Simulation summary

* gaseous AlMe(NEt2), name: (diethylamido)(methyl)aluminium: binary-encounter-Bethe (BEB) theory on G0W0 levels//ωB97X-D3(BJ) (remark: not checked against measurements) total electron-impact ionization cross section at 50 eV 20.6 Å², total electron-impact ionization cross section at 70 eV 21.4 Å², total electron-impact ionization cross section at 100 eV 20.4 Å², total electron-impact ionization cross section at 200 eV 15.8 Å², total electron-impact ionization cross section at 500 eV 9.08 Å², total electron-impact ionization cross section at 1000 eV 5.46 Å²
* gaseous Hf(MeCp)(NMe2), name: (dimethylamido)(methylcyclopentadienyl)hafnium: binary-encounter-Bethe (BEB) theory on G0W0 levels//ωB97X-D3(BJ) (remark: not checked against measurements; a ground state's spin is unsure; spin-contaminated) total electron-impact ionization cross section at 50 eV 29.8 Å², total electron-impact ionization cross section at 70 eV 30.6 Å², total electron-impact ionization cross section at 100 eV 29.2 Å², total electron-impact ionization cross section at 200 eV 22.6 Å², total electron-impact ionization cross section at 500 eV 13.0 Å², total electron-impact ionization cross section at 1000 eV 7.84 Å²